Calculated properties

| compound | space group | case | theory | remark | γ<sub>surf</sub> [J/m^2] |
|---|---|---|---|---|---|
| orthorhombic As2 Co1 Ni1 | Pnnm, #58 | (001) surface, slab thickness = 3.6 Å | PBE | - | 0.57 |
| hexagonal Pt2 Sn3 | P6<sub>3</sub>/mmc, #194 | (0001) surface, slab thickness = 6.5 Å | PBEsol | - | 0.88 |
| monoclinic Al2 Cu1 | C2/m, #12 | (001) surface, slab thickness = 4.5 Å | PET-OMAD-S (machine-learned potential) | - | 0.84 |
| tetragonal C3 Ta2 Ti1 | I4/mmm, #139 | (001) surface, slab thickness = 13.2 Å | LDA | doubtful: it includes the strain energy of another functional's geometry | 1.73 |
| L11 PtCu | - | (11-20) surface, slab thickness = 9.6 Å | PBE | - | 1.86 |
| orthorhombic Pb2 Se3 Sn1 | Immm, #71 | (100) surface, slab thickness = 4.3 Å | r2SCAN | - | 0.19 |
| hexagonal Pt1 Ru1 | P-6m2, #187 | (11-20) surface, slab thickness = 9.6 Å | LDA | doubtful: it includes the strain energy of another functional's geometry | 2.91 |
| orthorhombic Pt3 Sc2 Si2 | Pbam, #55 | (010) surface, slab thickness = 13.0 Å | PBEsol | - | 2.02 |
| orthorhombic Bi1 I4 Li1 | Imma, #74 | (110) surface, slab thickness = 6.3 Å | PBE | - | 0.06 |
| clausthalite (lead selenide) | - | (001) surface, slab thickness = 15.3 Å | PBE | doubtful: it includes the strain energy of another functional's geometry | 0.18 |
| orthorhombic As1 Cd1 | Pbca, #61 | (001) surface, slab thickness = 8.2 Å | PBE | - | 0.33 |
| monoclinic Be1 Cd4 Se2 Te3 | Cm, #8 | (010) surface, slab thickness = 8.7 Å | PET-OMAD-S (machine-learned potential) | - | 0.28 |
| monoclinic Co1 Cu1 | P2/m, #10 | (001) surface, slab thickness = 6.1 Å | PBE | doubtful: it includes the strain energy of another functional's geometry | 1.63 |
| tetragonal gallium phosphate | I-4, #82 | (100) surface, slab thickness = 7.5 Å | MS2 | doubtful: it includes the strain energy of another functional's geometry | 0.91 |
| orthorhombic silver sulfide | Cmcm, #63 | (100) surface, slab thickness = 7.0 Å | LDA | doubtful: it includes the strain energy of another functional's geometry | 0.61 |
| BaZn2P2 | I4/mmm | (100) surface, 4.0 Å film | r2SCAN | - | 0.66 |
| monoclinic In1 N2 Sc1 | C2/m, #12 | (100) surface, slab thickness = 9.7 Å | PBE | doubtful: it includes the strain energy of another functional's geometry | 1.98 |
| rutile tin dioxide | - | (100) surface, slab thickness = 4.8 Å | PBEsol | - | 1.29 |
| WTiN2 | P-3m1 | (11-20) surface, 8.6 Å film | SevenNet-0 (machine-learned potential) | - | 1.68 |
| trigonal Ge2 Mo1 W1 | P-3m1, #164 | (10-10) surface, slab thickness = 5.4 Å | MACE-MPA-0 (machine-learned potential) | - | 1.35 |
| L10 NiFe | - | (101) surface, slab thickness = 8.2 Å | CHGNet 0.3.0 (machine-learned potential) | - | 1.09 |
| cubic barium | Fm-3m, #225 | (111) surface, slab thickness = 7.1 Å | MS2 | - | 0.33 |
| Sc3AlN4 | C2/m | (010) surface, 7.7 Å film | PBEsol | - | 2.89 |
| tetragonal Co2 Sb1 | P4/nmm, #129 | (100) surface, slab thickness = 9.3 Å | PET-OMat-S (machine-learned potential) | - | 1.19 |
| tetragonal As1 Be1 Li1 | P4/nmm, #129 | (100) surface, slab thickness = 11.3 Å | PBE | - | 0.57 |
| LiFeP | P4/nmm | (100) surface, 5.5 Å film | PBE | doubtful | 1.64 |
| orthorhombic Cu1 Ni2 Sn1 | Ama2, #40 | (100) surface, slab thickness = 4.2 Å | PET-OMat-S (machine-learned potential) | - | 1.16 |
| rock-salt SnTe | Fm-3m | (001) surface, 6.3 Å film | PET-OMat-S (machine-learned potential) | - | 0.09 |
| TaWSi4 | Cmmm | (010) surface, 4.0 Å film | PW91 | doubtful: it includes the strain energy of another functional's geometry | 2.17 |
| orthorhombic Co1 Fe1 Ni2 | Pmm2, #25 | (110) surface, slab thickness = 8.1 Å | MEAM (force field) | - | 1.82 |
| rhombohedral B1 Ga1 Sb2 | R3m, #160 | (11-20) surface, slab thickness = 4.0 Å | PET-OMAD-S (machine-learned potential) | - | 0.49 |
| orthorhombic Ag2 Cl5 Na3 | Immm, #71 | (010) surface, slab thickness = 11.0 Å | PBEsol | - | 0.17 |